[DFT (r2SCAN)] Mg1 P2 Si1 [Pna21, orthorhombic]: largest squared electromechanical coupling factor for thickness-shear vibration = 1.4 %, largest thin-film piezoelectric coefficient e_31,f = 0.35 C/m², maximum energy harvesting figure of merit = 1.3 GPa
[r2SCAN+U and HSE06] Ba1 Co1 O2 [P3121, trigonal]: largest squared electromechanical coupling factor for thickness-shear vibration = 9.2 %, largest thin-film piezoelectric coefficient e_31,f = 0.89 C/m², maximum energy harvesting figure of merit = 7.1 GPa
[DFT (r2SCAN)] RbZn2(BO3)Cl2 [R32]: largest squared electromechanical coupling factor for thickness-shear vibration = 1.4 %, largest thin-film piezoelectric coefficient e_31,f = 0.18 C/m², maximum energy harvesting figure of merit = 0.77 GPa
[r2SCAN+rVV10 and r2SCAN] Ba1 Ca1 Mg1 Sb2 [Cmc21, orthorhombic]: largest squared electromechanical coupling factor for thickness-shear vibration = 2.3 %, largest thin-film piezoelectric coefficient e_31,f = 0.46 C/m², maximum energy harvesting figure of merit = 1.4 GPa
[DFT (r2SCAN)] As4 Be1 Cd1 Si2 [I-4, tetragonal]: largest squared electromechanical coupling factor for thickness-shear vibration = 0.2 %, largest thin-film piezoelectric coefficient e_31,f = 0.14 C/m², maximum energy harvesting figure of merit = 0.2 GPa
[DFT (r2SCAN)] In1 La1 O6 Te1 [P312, trigonal]: largest squared electromechanical coupling factor for thickness-shear vibration = 1.4 %, largest thin-film piezoelectric coefficient e_31,f = 0.50 C/m², maximum energy harvesting figure of merit = 2.1 GPa
[DFT (r2SCAN)] ordered Cd0.8Zn0.2O [I4, tetragonal]: largest squared electromechanical coupling factor for thickness-shear vibration = 10.0 %, largest thin-film piezoelectric coefficient e_31,f = 1.53 C/m², maximum energy harvesting figure of merit = 9.0 GPa
[DFT (r2SCAN)] KCaP3O9 [P-6c2]: largest squared electromechanical coupling factor for thickness-shear vibration = 0.6 %, largest thin-film piezoelectric coefficient e_31,f = 0.12 C/m², maximum energy harvesting figure of merit = 0.3 GPa
[r2SCAN+rVV10 and r2SCAN] Ba1 Mg1 Sb2 Sr1 [Cmc21, orthorhombic]: largest squared electromechanical coupling factor for thickness-shear vibration = 15.2 %, largest thin-film piezoelectric coefficient e_31,f = 0.96 C/m², maximum energy harvesting figure of merit = 5.9 GPa
[DFT (r2SCAN)] CaGe(SO4)3 [R3c]: largest squared electromechanical coupling factor for thickness-shear vibration = 0.5 %, largest thin-film piezoelectric coefficient e_31,f = 0.14 C/m², maximum energy harvesting figure of merit = 0.33 GPa
[PBEsol+U] Cr1 O6 Sc2 V1 [R3, rhombohedral]: largest squared electromechanical coupling factor for thickness-shear vibration = 9.7 %, largest thin-film piezoelectric coefficient e_31,f = 1.59 C/m², maximum energy harvesting figure of merit = 16.3 GPa
[r2SCAN+rVV10 and r2SCAN] Bi4 Th3 [I-43d, cubic]: largest squared electromechanical coupling factor for thickness-shear vibration = 0.6 %, largest thin-film piezoelectric coefficient e_31,f = 0.34 C/m², maximum energy harvesting figure of merit = 0.35 GPa
[r2SCAN and PBEsol+U] A-site-ordered spinel CuInCr4S8: largest squared electromechanical coupling factor for thickness-shear vibration = 0.3 %, largest thin-film piezoelectric coefficient e_31,f = 0.14 C/m², maximum energy harvesting figure of merit = 0.2 GPa
[DFT (r2SCAN)] Ca5Zr3F22 [P21212]: largest squared electromechanical coupling factor for thickness-shear vibration = 0.1 %, largest thin-film piezoelectric coefficient e_31,f = 0.12 C/m², maximum energy harvesting figure of merit = 0.16 GPa
[DFT (r2SCAN)] Aurivillius-phase SrBi2Ta2O9 [Cmc21, orthorhombic]: largest squared electromechanical coupling factor for thickness-shear vibration = 25.7 %, largest thin-film piezoelectric coefficient e_31,f = 2.22 C/m², maximum energy harvesting figure of merit = 6.6 GPa
[DFT (r2SCAN)] BeSiAsP [Cc]: largest squared electromechanical coupling factor for thickness-shear vibration = 0.4 %, largest thin-film piezoelectric coefficient e_31,f = 0.20 C/m², maximum energy harvesting figure of merit = 0.4 GPa
[DFT (r2SCAN)] N2 O1 Sr1 W1 [Pca21, orthorhombic]: largest squared electromechanical coupling factor for thickness-shear vibration = 19.3 %, largest thin-film piezoelectric coefficient e_31,f = 2.30 C/m², maximum energy harvesting figure of merit = 14.5 GPa
[DFT (r2SCAN)] Cu2 S2 Si1 Te2 Zn1 [Fmm2, orthorhombic]: largest squared electromechanical coupling factor for thickness-shear vibration = 0.2 %, largest thin-film piezoelectric coefficient e_31,f = 0.07 C/m², maximum energy harvesting figure of merit = 0.05 GPa
[DFT (r2SCAN)] Ag1 In1 S5 Zn3 [P1, triclinic]: largest squared electromechanical coupling factor for thickness-shear vibration = 1.6 %, largest thin-film piezoelectric coefficient e_31,f = 0.29 C/m², maximum energy harvesting figure of merit = 1.0 GPa
[r2SCAN+U+rVV10 and HSE06] F19 O5 V6 [Cm, monoclinic]: largest squared electromechanical coupling factor for thickness-shear vibration = 44.5 %, largest thin-film piezoelectric coefficient e_31,f = 1.47 C/m², maximum energy harvesting figure of merit = 13.7 GPa
[r2SCAN+U and HSE06] hexagonal LiMnBO3: largest squared electromechanical coupling factor for thickness-shear vibration = 4.3 %, largest thin-film piezoelectric coefficient e_31,f = 0.60 C/m², maximum energy harvesting figure of merit = 5.5 GPa
[DFT (r2SCAN)] Ge1 N2 O1 Si1 [Cm, monoclinic]: largest squared electromechanical coupling factor for thickness-shear vibration = 1.5 %, largest thin-film piezoelectric coefficient e_31,f = 0.38 C/m², maximum energy harvesting figure of merit = 2.6 GPa
[r2SCAN+U and HSE06] Bi1 Cr1 O6 Ti1 [P42nm, tetragonal]: largest squared electromechanical coupling factor for thickness-shear vibration = 2.7 %, largest thin-film piezoelectric coefficient e_31,f = 1.01 C/m², maximum energy harvesting figure of merit = 4.6 GPa
[DFT (r2SCAN)] Na4 S4 Sn1 [P-421c, tetragonal]: largest squared electromechanical coupling factor for thickness-shear vibration = 5.2 %, largest thin-film piezoelectric coefficient e_31,f = 0.27 C/m², maximum energy harvesting figure of merit = 1.0 GPa